At the LAK on r²SCAN geometries level, an O atom (bonded to 2 In and 1 Zn; 3.00 Å from the defect) at an O vacancy holding two H (charge +2; as one H on metal and a hydroxyl; the missing O was bonded to 1 In, 1 Ga and 2 Zn; nearest metals Ga at 1.9 Å, Zn at 2.1 Å, Zn at 2.5 Å, In at 2.6 Å and Ga at 3.5 Å) in a-InGaZnO4 cooled at a rate of 3 × 10¹² K/s (remark: such values missed their lab check; a learned potential made the glass; includes a lasting rearrangement of the glass) shows an oxygen-17 quadrupolar coupling C_Q of 5.32 MHz.